Simulation summary

- MnAsSe₄ (#12), 2D sheet, thickness 1 layer: rVV10 N(E) within ~0.2 eV of EF 0.354 states/eV per atom, DOS spin polarization near EF 13.94 %, highest spin moment of any atom 2.730 Bohr magnetons
- TaNi2Ge3 (P4/mmm): SCAN N(E) within ~0.4 eV of EF 0.583 states/eV per atom
- MoSTe (#62), N dopant on a S site, site fraction 1/8: HSE03 calculated HOMO-LUMO energy gap ΔEHL 0.000 eV
- IrRh (R-3m), Cu substituting for Ir, 1 in 16: r2SCAN+rVV10 (remark: doubtful: it includes the strain energy of another functional's geometry) substitution energy E_sub 0.19 eV
- (0 0 1)-oriented Ca₄IrCu surface (#15), thickness t = 5.3 Å: HISS work function Φ 2.55 eV
- (1 0 0)-oriented Co₂NiAgAl₄ surface (#65), thickness t = 15.1 Å: LDA work function Φ 4.15 eV
- L12 TiRh₃, Pb dopant on a Ti site, site fraction 1/8: optPBE-vdW substitution energy E_sub 2.91 eV
- LaMnFeSi2 (I-4m2), (100) surface, 7.9 Å film: WC N(E) within ~0.2 eV of EF 0.761 states/eV per atom, DOS spin polarization near EF -28.07 %, highest spin moment of any atom 2.939 Bohr magnetons